{"compound": "polar o-HfO2 with 3.12% of the cations replaced by Ba and 1.56% of the O sites left vacant as compensation", "system": "(111) film at 0% biaxial strain, one quasi-random Hf31BaO63 cell, lowest unconstrained path found for polarization reversal in 32 formula units", "method": "DFT-LDA", "remark": "not checked against measurements", "ΔE_sw (switching barrier) [meV per formula unit]": 50.6}
{"compound": "polar o-HfO2 with 3.12% of the cations replaced by Sr and 1.56% of the O sites left vacant as compensation", "system": "(111) film at -3% biaxial strain, one quasi-random Hf31SrO63 cell, uniform polarization reversal through the tetragonal structure", "method": "HSE06 on r²SCAN+rVV10 geometries", "remark": "not checked against measurements; the tetragonal structure is no minimum here, so the path may pass by others", "ΔE_sw (switching barrier) [meV per formula unit]": 45.8}
{"compound": "polar o-ZrO2 with 3.12% of the cations replaced by Mg and 1.56% of the O sites left vacant as compensation", "system": "(001) film at +1% biaxial strain, one quasi-random Zr31MgO63 cell, uniform polarization reversal with the polar and spacer layers swapping roles", "method": "r²SCAN", "remark": "not checked against measurements; probably an upper bound; the band's highest image may be no saddle", "ΔE_sw (switching barrier) [meV per formula unit]": 31.0}
{"compound": "polar o-Hf0.5Zr0.5O2 with 6.25% of the cations replaced by Sr and 3.12% of the O sites left vacant as compensation", "system": "stress-free, one quasi-random Hf15Zr15Sr2O62 cell, lowest unconstrained path found for polarization reversal in 32 formula units", "method": "r²SCAN", "remark": "not checked against measurements", "ΔE_sw (switching barrier) [meV per formula unit]": 28.0}
{"compound": "wurtzite GaN doped with 16.7% Gd on the cation sites", "system": "(0001) film at +2% biaxial strain, one quasi-random Ga40Gd8N48 cell, uniform polarization reversal through the layered hexagonal structure", "method": "DFT-LDA", "remark": "not checked against measurements", "ΔE_sw (switching barrier) [meV per formula unit]": 367.0, "energy difference between the reversed and initial states at fixed dopant positions [meV per formula unit]": 2.2}
{"compound": "polar orthorhombic (Pca21) ZrO2 with Sc on 6.25% of the cation sites and compensating vacancies on 1.56% of the O sites", "system": "(001) film at 0% biaxial strain, one quasi-random Zr30Sc2O63 cell, uniform polarization reversal with oxygen crossing the cation planes, through Pbcm", "method": "HSE06 on r²SCAN+rVV10 geometries", "remark": "not checked against measurements", "ΔE_sw (switching barrier) [meV per formula unit]": 165.2}
{"compound": "In,Nb-codoped polar orthorhombic HfO2 (Pca2₁) with 12.5% In and 12.5% Nb on the cation sites", "system": "stress-free, one quasi-random Hf24In4Nb4O64 cell, uniform polarization reversal with oxygen crossing the cation planes, through Pbcm", "method": "GGA-PBEsol", "remark": "not checked against measurements", "ΔE_sw (switching barrier) [meV per formula unit]": 146.9, "energy difference between the reversed and initial states at fixed dopant positions [meV per formula unit]": 3.0, "P_sp (half the switching charge along c) [μC/cm²]": 68.2}
{"compound": "wurtzite GaN with Mg on 25% of the cation sites and Ta on 12.5% of the cation sites", "system": "stress-free, one quasi-random Ga30Mg12Ta6N48 cell, lowest unconstrained path found for polarization reversal in 48 formula units", "method": "DFT-LDA", "remark": "not checked against measurements", "ΔE_sw (switching barrier) [meV per formula unit]": 78.8}
{"compound": "wurtzite GaN with Sc on 50% of the cation sites, with the dopants filling whole columns along c", "system": "stress-free, Ga24Sc24N48 cell, uniform polarization reversal through the layered hexagonal structure", "method": "r²SCAN", "remark": "not checked against measurements", "ΔE_sw (switching barrier) [meV per formula unit]": 97.2, "energy difference between the reversed and initial states at fixed dopant positions [meV per formula unit]": -0.1}
{"compound": "wurtzite AlN co-doped with Ca (16.7% of cation sites) and Ti (16.7% of cation sites)", "system": "stress-free, one quasi-random Al32Ca8Ti8N48 cell, uniform polarization reversal through the layered hexagonal structure", "method": "HSE06 on r²SCAN+rVV10 geometries", "remark": "not checked against measurements", "ΔE_sw (switching barrier) [meV per formula unit]": 174.6}
{"compound": "wurtzite GaN co-doped with Zn (25% of cation sites) and Nb (12.5% of cation sites)", "system": "stress-free, one quasi-random Ga30Zn12Nb6N48 cell, uniform polarization reversal through the layered hexagonal structure", "method": "HSE06 on r²SCAN+rVV10 geometries", "remark": "not checked against measurements", "ΔE_sw (switching barrier) [meV per formula unit]": 280.4}
{"compound": "polar orthorhombic (Pca21) ZrO2 with Y on 3.12% of the cation sites and F on 1.56% of the anion sites", "system": "stress-free, one quasi-random Zr31YO63F cell, uniform polarization reversal with oxygen crossing the cation planes, through Pbcm", "method": "HSE06 on r²SCAN+rVV10 geometries", "remark": "not checked against measurements", "ΔE_sw (switching barrier) [meV per formula unit]": 161.0}
{"compound": "polar orthorhombic (Pca21) Hf0.5Zr0.5O2 with Al on 6.25% of the cation sites and compensating vacancies on 1.56% of the O sites", "system": "(111) film at -2% biaxial strain, one quasi-random Hf15Zr15Al2O63 cell, uniform polarization reversal with oxygen crossing the cation planes, through Pbcm", "method": "r²SCAN+rVV10", "remark": "not checked against measurements; the polar phase is strongly distorted", "ΔE_sw (switching barrier) [meV per formula unit]": 131.1, "energy difference between the reversed and initial states at fixed dopant positions [meV per formula unit]": 15.4, "P_sp (half the switching charge along c) [μC/cm²]": 77.8, "P_s (⊥ film plane) [μC/cm²]": 46.9}
{"compound": "Gd,Sc-codoped polar orthorhombic (Pca2_1) ZrO2 with Gd on 6.25% and Sc on 6.25% of the cation sites and compensating vacancies on 3.12% of the O sites", "system": "stress-free, one quasi-random Zr28Gd2Sc2O62 cell, lowest unconstrained path found for polarization reversal in 32 formula units", "method": "DFT-LDA", "remark": "not checked against measurements; a more distorted form of the stress-free polar phase is lower", "ΔE_sw (switching barrier) [meV per formula unit]": 16.4}
{"compound": "Pca2₁ ZrO2 with 6.25% Ce on the cation sites", "system": "(111) film at 0% biaxial strain, one quasi-random Zr30Ce2O64 cell, uniform polarization reversal with oxygen crossing the cation planes, through Pbcm", "method": "r²SCAN+rVV10", "remark": "not checked against measurements", "ΔE_sw (switching barrier) [meV per formula unit]": 132.7, "energy difference between the reversed and initial states at fixed dopant positions [meV per formula unit]": -0.1, "P_sp (half the switching charge along c) [μC/cm²]": 68.2, "P_s (⊥ film plane) [μC/cm²]": 39.7}
{"compound": "La,Ti-codoped polar orthorhombic (Pca2_1) Hf0.5Zr0.5O2 with La on 6.25% and Ti on 3.12% of the cation sites and compensating vacancies on 1.56% of the O sites", "system": "stress-free, one quasi-random Zr15Hf14La2TiO63 cell, uniform polarization reversal with oxygen crossing the cation planes, through Pbcm", "method": "r²SCAN+rVV10", "remark": "not checked against measurements", "ΔE_sw (switching barrier) [meV per formula unit]": 130.6, "energy difference between the reversed and initial states at fixed dopant positions [meV per formula unit]": 6.4, "P_sp (half the switching charge along c) [μC/cm²]": 66.5}
{"compound": "Pca2₁ Hf0.5Zr0.5O2 with 6.25% Ti on the cation sites", "system": "(001) film at 0% biaxial strain, one quasi-random Hf15Zr15Ti2O64 cell, uniform polarization reversal with the polar and spacer layers swapping roles", "method": "GGA-PBEsol", "remark": "not checked against measurements", "ΔE_sw (switching barrier) [meV per formula unit]": 55.6, "energy difference between the reversed and initial states at fixed dopant positions [meV per formula unit]": -0.1, "P_sp (half the switching charge along c) [μC/cm²]": 54.2}
{"compound": "polar Pca2₁ phase of Hf0.5Zr0.5O2 with 6.25 cat.% Sc and F on 3.12% of anion sites", "system": "stress-free, one quasi-random Hf15Zr15Sc2O62F2 cell, uniform polarization reversal through the tetragonal structure", "method": "HSE06 on r²SCAN+rVV10 geometries", "remark": "not checked against measurements", "ΔE_sw (switching barrier) [meV per formula unit]": 62.7}
{"compound": "wurtzite AlN with Nd on 8.33% of the cation sites", "system": "stress-free, one quasi-random Al44Nd4N48 cell, lowest unconstrained path found for polarization reversal in 48 formula units", "method": "DFT-LDA", "remark": "not checked against measurements", "ΔE_sw (switching barrier) [meV per formula unit]": 69.5}
{"compound": "Pca2₁ ZrO2 with 25% Sn on the cation sites", "system": "stress-free, one quasi-random Zr24Sn8O64 cell, lowest unconstrained path found for polarization reversal in 32 formula units", "method": "GGA-PBEsol", "remark": "not checked against measurements; its saddle is one of uniform reversal", "ΔE_sw (switching barrier) [meV per formula unit]": 20.5}
{"compound": "polar orthorhombic (Pca21) Hf0.25Zr0.75O2 with Ce on 6.25% of the cation sites", "system": "stress-free, one quasi-random Zr23Hf7Ce2O64 cell, uniform polarization reversal through the tetragonal structure", "method": "HSE06 on r²SCAN+rVV10 geometries", "remark": "not checked against measurements", "ΔE_sw (switching barrier) [meV per formula unit]": 39.5}
{"compound": "Pca2₁ HfO2 with 6.25% Si on the cation sites", "system": "(001) film at -2% biaxial strain, one quasi-random Hf30Si2O64 cell, uniform polarization reversal with the polar and spacer layers swapping roles", "method": "r²SCAN+rVV10", "remark": "not checked against measurements", "ΔE_sw (switching barrier) [meV per formula unit]": 59.5, "energy difference between the reversed and initial states at fixed dopant positions [meV per formula unit]": 0.0, "P_sp (half the switching charge along c) [μC/cm²]": 50.2}
{"compound": "wurtzite Al0.75Sc0.25N doped with 12.5% B on the cation sites", "system": "stress-free, one quasi-random Al30Sc12B6N48 cell, uniform polarization reversal through the layered hexagonal structure", "method": "DFT-LDA", "remark": "not checked against measurements", "ΔE_sw (switching barrier) [meV per formula unit]": 148.5, "energy difference between the reversed and initial states at fixed dopant positions [meV per formula unit]": 11.6}
{"compound": "wurtzite Al0.67Sc0.33N doped with 4.17% In on the cation sites", "system": "stress-free, one quasi-random Al30Sc16In2N48 cell, uniform polarization reversal through the layered hexagonal structure", "method": "GGA-PBEsol", "remark": "not checked against measurements", "ΔE_sw (switching barrier) [meV per formula unit]": 65.5, "energy difference between the reversed and initial states at fixed dopant positions [meV per formula unit]": 3.0, "P_sp (half the switching charge along c) [μC/cm²]": 108.9}